Calculated properties

Calculations on the N$_{O}$–F$_{i}$ center in low quartz (silica) (charge 0, atom: N with 1 F at 1.45 Å and 2 Si at 1.71 Å, part of the defect) with DFT-r2SCAN yield a Bader charge of N (ground state) of -1.21 e.
With DFT-r2SCAN, we obtain for S on N's site next to a vacancy of Ga in wurtzite GaN (space group P63mc) (charge -2) a Bader charge of N (mean over 3 atoms 2.5 Å from the defect's centre) of -1.58 e, a Bader charge of Ga (mean over 3 atoms 2.7 Å from the defect's centre) of 1.52 e, a Bader charge of Ga (one atom 3.1 Å from the defect's centre) of 1.62 e, a Bader charge of Ga (mean over 3 atoms 3.2 Å from the defect's centre) of 1.61 e, a Bader charge of Ga (one atom 3.3 Å from the defect's centre) of 1.61 e and a Bader charge of Ga (mean over 2 atoms 3.6 Å from the defect's centre) of 1.62 e.
With DFT-r2SCAN, we obtain for N on O's site at the inversion domain boundary of the type IDB* on (10-10) in hexagonal zinc oxide (ZnO) (space group P6$_{3}$mc, No. 186) (charge -1) a Bader charge of N (on the site nearest the fault plane) of -1.54 e, a distance from N to its nearest atom (on the site nearest the fault plane) of 1.896 Å, a Bader charge of N (far from the fault) of -1.53 e and a distance from N to its nearest atom (far from the fault) of 1.906 Å.
Calculations on an N atom (bonded to C and N, and to Mo of the surface) of intact adsorbed 1,2,4-triazole on clean Mo(110) (coverage 0.89 per nm²) with r²SCAN on r²SCAN+rVV10 geometries yield a Bader charge of N (ground state) of -0.82 e, a Bader charge of N (with the core hole, counting its charge) of -0.85 e and an adsorbate's gain of Bader electrons with the core hole (which overstates the charge transfer) of 0.79.